anti-CdI2-type CTa2, gallium-for-tantalum substitution, with 16.7% gallium
functional: r2SCAN+SOC
density of states within about 0.4 eV of the Fermi energy: 0.344 states/eV per atom

VIr6Rh [P4/mmm]
functional: GGA-PBEsol
density of states within about 0.4 eV of the Fermi energy: 0.922 states/eV per atom

Sc-Zr-Co-Zn compound ScZrCoZn [F-43m]
functional: r²SCAN
density of states within about 0.4 eV of the Fermi energy: 0.702 states/eV per atom

Sn3Sb2As [I4/mmm]
functional: r²SCAN
density of states within about 0.4 eV of the Fermi energy: 0.421 states/eV per atom

Sn4SiGe5 [Cm]
functional: HSE
density of states within about 0.4 eV of the Fermi energy: 0.031 states/eV per atom

calcium nickel aluminum silicide (Ca2Ni3AlSi4) [P-4m2], neutral silicon-site vacancy (site 3 of 3), 30 atoms per supercell
functional: HISS
density of states within about 0.4 eV of the Fermi energy: 0.332 states/eV per atom

Mn2Fe2Ni3 [R3m], Re substituting for Mn (next to 6 Mn and 6 Ni), 25% Re
functional: r²SCAN
density of states within about 0.4 eV of the Fermi energy: 0.823 states/eV per atom
spin polarisation near the Fermi level: -46.82 %
cell spin magnetic moment: 25.84 μ_B
maximum spin magnetic moment on a single atom: 3.573 μ_B

ordered CaGa0.5Al0.5 [Cmcm], neutral hydrogen interstitial defect, 32 atoms per supercell
functional: HSE
density of states within about 0.4 eV of the Fermi energy: 0.437 states/eV per atom

V3W3Mo [P-1], Ti substituting for Mo, 1 in 4
functional: GGA-PBEsol
density of states within about 0.4 eV of the Fermi energy: 0.861 states/eV per atom

Mo5Si3 [C2/c]
functional: r²SCAN
density of states within about 0.4 eV of the Fermi energy: 0.635 states/eV per atom

zirconium aluminum antimonide (Zr5Al2Sb) [Fmmm]
functional: optPBE-vdW
density of states within about 0.4 eV of the Fermi energy: 1.153 states/eV per atom

cobalt silicide (Co3Si) [I4/mcm], germanium-for-silicon substitution, 1 of 8 replaced
functional: r²SCAN
remark: doubtful: the cell isn't fully relaxed
density of states within about 0.4 eV of the Fermi energy: 0.950 states/eV per atom
spin polarisation near the Fermi level: -62.44 %
cell spin magnetic moment: 25.99 μ_B
maximum spin magnetic moment on a single atom: 1.433 μ_B

Pt-Ni compound Pt13Ni3 [Amm2], gold-for-nickel substitution (next to 2 Ni and 10 Pt), 1 of 6 replaced
functional: BEEF-vdW
density of states within about 0.4 eV of the Fermi energy: 1.417 states/eV per atom
spin polarisation near the Fermi level: -24.26 %
cell spin magnetic moment: 10.76 μ_B
maximum spin magnetic moment on a single atom: 0.880 μ_B

BIrNSr [P4/nmm], oxygen-for-nitrogen substitution, 1 of 8 replaced
functional: r²SCAN
density of states within about 0.4 eV of the Fermi energy: 0.329 states/eV per atom

Heusler Co2GaTi, scandium-for-titanium substitution, 1 of 8 replaced
functional: r²SCAN
density of states within about 0.4 eV of the Fermi energy: 0.439 states/eV per atom
spin polarisation near the Fermi level: 54.62 %
cell spin magnetic moment: 7.258 μ_B
maximum spin magnetic moment on a single atom: 0.781 μ_B

iridium oxide (IrO2) [Pa-3], cadmium-for-iridium substitution, with 12.5% cadmium
functional: HSE
density of states within about 0.4 eV of the Fermi energy: 0.422 states/eV per atom

ordered SrMg0.8Zn0.2 [P4/mmm], aluminum-for-zinc substitution, 1 of 4 replaced
functional: optPBE-vdW
density of states within about 0.4 eV of the Fermi energy: 0.854 states/eV per atom

Nb-Rh-Pt-Zn compound NbRhPtZn [I-4m2], neutral hydrogen interstitial defect, 32 atoms per supercell
functional: MS1
density of states within about 0.4 eV of the Fermi energy: 0.463 states/eV per atom

Ag-Zn-Ga compound Ag7Zn2Ga2 [Imm2]
functional: GGA-PBEsol
density of states within about 0.4 eV of the Fermi energy: 0.248 states/eV per atom

scandium silicide (Sc4Si3) [I-43d], neutral boron interstitial defect, 28 atoms per supercell
functional: GGA-PBEsol
density of states within about 0.4 eV of the Fermi energy: 0.547 states/eV per atom

yttrium arsenide (Y5As3) [P63/mcm]
functional: HSE
density of states within about 0.4 eV of the Fermi energy: 0.574 states/eV per atom

Pt2S2Se4Ti [P-3m1], neutral platinum-on-titanium antisite, 36 atoms per supercell
functional: r2SCAN+D3(BJ)
remark: doubtful: the average over energy may be far from the value at the Fermi level itself, and can even change the other way
density of states within about 0.4 eV of the Fermi energy: 0.254 states/eV per atom

Ca-Al-Sn compound Ca3Al4Sn2 [P31m]
functional: HSE
density of states within about 0.4 eV of the Fermi energy: 0.284 states/eV per atom

Cu4GaP10 [R3m], neutral P vacancy (site 4 of 4), 30-atom cell
functional: r²SCAN
density of states within about 0.4 eV of the Fermi energy: 0.234 states/eV per atom

C2OTi6 [P42/mnm], boron-for-carbon substitution, with 25% boron
functional: DFT-LDA
density of states within about 0.4 eV of the Fermi energy: 0.636 states/eV per atom

Bi2Ge3Te6 [P1], antimony-for-germanium substitution (site 3 of 3), 1 of 9 replaced
functional: v2-sregTM
remark: doubtful
density of states within about 0.4 eV of the Fermi energy: 0.409 states/eV per atom

HfSnPt2Se8 [C2/m], neutral Hf-on-Pt antisite, 24-atom cell
functional: DFT-LDA
density of states within about 0.4 eV of the Fermi energy: 0.244 states/eV per atom

rubidium platinum arsenide (Rb4PtAs2) [C2/m]
functional: r²SCAN
density of states within about 0.4 eV of the Fermi energy: 0.695 states/eV per atom

Ni-In-Bi compound Ni2In2Bi [P3m1]
functional: GGA-PBEsol
density of states within about 0.4 eV of the Fermi energy: 0.507 states/eV per atom

Ta4NbV3C8 [Pmm2]
functional: r2SCAN+SOC
density of states within about 0.4 eV of the Fermi energy: 0.422 states/eV per atom

nickel indium carbide (Ni6In2C) [P4/mmm]
functional: r²SCAN
density of states within about 0.4 eV of the Fermi energy: 0.620 states/eV per atom

filled skutterudite NdRu4Sb12, palladium-for-ruthenium substitution, with 25% palladium
functional: HISS
density of states within about 0.4 eV of the Fermi energy: 0.043 states/eV per atom
spin polarisation near the Fermi level: 20.30 %
cell spin magnetic moment: 4 μ_B
maximum spin magnetic moment on a single atom: 3.902 μ_B